DFT results

Task: estimate the HISS + transition-state theory with r2SCAN prefactors result for hydrogen interstitial in melt-quenched amorphous InGaZnO4 (270 K/ps) (mean over samples) (remark: a learned potential made the glass; the activation energy is too high, to judge by measurements).
Answer: log10 D (cm²/s) at 100 °C, q = +1 -20.0, log10 D (cm²/s) at 200 °C, q = +1 -16.0, log10 D (cm²/s) at 300 °C, q = +1 -13.4 and log10 D (cm²/s) at 400 °C, q = +1 -11.6